First-principles data

Compound, Case, Method, Remark, Shortest Ru-Ru distance within the cluster [Å], Shortest distance to a surface Si atom [Å], Net Bader charge on the cluster [e], Net Hirshfeld spin moment on the cluster [μB], Adhesion energy against the free cluster frozen in this shape (positive if bound) [eV]
"Ru_2/CoSi₂(111) (bare, Si-Co-Si-terminated)", lowest flat-lying form, r2SCAN+rVV10, the flat form isn't level, 2.55, 2.31, -0.85, 1.7, 9.77